Calculated properties

formula, space group, system, method, result
LaOSr, "C2/m, #12", -, r²SCAN+rVV10, specific surface energy of the easiest face in its most favourable termination 0.40 J/m^2; work function of the most stable termination of the lowest-energy surface 2.80 eV
CsLiPt8Cd2In13, P-4m2, -, r²SCAN+rVV10, specific surface energy of the easiest face in its most favourable termination 0.17 J/m^2
Al3CsSi7Th4, "P-6m2, #187", -, r2SCAN, specific surface energy of the easiest face in its most favourable termination 0.19 J/m^2; work function of the most stable termination of the lowest-energy surface 2.21 eV
Co5Mo6Si2, "C2/m, #12", element: Si, PBEsol, specific surface energy of the easiest face in its most favourable termination 2.66 J/m^2; work function of the most stable termination of the lowest-energy surface 5.04 eV; proportion of silicon on the lowest-energy crystal face as viewed from above 32 %
B33 HfPt, "Cmcm, #63", element: Pt, r2SCAN, specific surface energy of the easiest face in its most favourable termination 1.85 J/m^2; work function of the most stable termination of the lowest-energy surface 4.10 eV; proportion of platinum on the lowest-energy crystal face as viewed from above 46 %
GeOs2Sc3Sr, "P4/nmm, #129", -, r2SCAN, specific surface energy of the easiest face in its most favourable termination 0.44 J/m^2; work function of the most stable termination of the lowest-energy surface 1.85 eV
Au3BaCu2, "P6/mmm, #191", -, r2SCAN, specific surface energy of the easiest face in its most favourable termination 0.80 J/m^2
CsGa2Sb2Zr4, "Cmmm, #65", -, r2SCAN, specific surface energy of the easiest face in its most favourable termination 0.27 J/m^2; work function of the most stable termination of the lowest-energy surface 1.73 eV
Al7CsGe2Si9Th6, "P-6m2, #187", -, r2SCAN, specific surface energy of the easiest face in its most favourable termination 0.37 J/m^2; work function of the most stable termination of the lowest-energy surface 1.18 eV
BaIn2OSc2, "P4/mmm, #123", -, r2SCAN, specific surface energy of the easiest face in its most favourable termination 0.14 J/m^2; work function of the most stable termination of the lowest-energy surface 1.74 eV
Pd9Si2Zn9, "P21/c, #14", element: Si, r2SCAN, specific surface energy of the easiest face in its most favourable termination 0.44 J/m^2; work function of the most stable termination of the lowest-energy surface 4.09 eV; proportion of silicon on the lowest-energy crystal face as viewed from above 88 %
Sc5As3, Pnma, -, r2SCAN, specific surface energy of the easiest face in its most favourable termination 1.11 J/m^2; work function of the most stable termination of the lowest-energy surface 3.59 eV
Ba3Cu6O5Pb2Sc2, "Pmm2, #25", -, r2SCAN, specific surface energy of the easiest face in its most favourable termination 0.45 J/m^2; work function of the most stable termination of the lowest-energy surface 1.50 eV
Al2BaCu3, "Cmcm, #63", -, r2SCAN, specific surface energy of the easiest face in its most favourable termination 0.60 J/m^2
Ba2La3N18Sr4W6, "Immm, #71", -, r2SCAN, specific surface energy of the easiest face in its most favourable termination 0.48 J/m^2; work function of the most stable termination of the lowest-energy surface 1.11 eV
BaLa3Sb2Te2, "P4/mmm, #123", -, r²SCAN+rVV10, specific surface energy of the easiest face in its most favourable termination 0.42 J/m^2; work function of the most stable termination of the lowest-energy surface 2.49 eV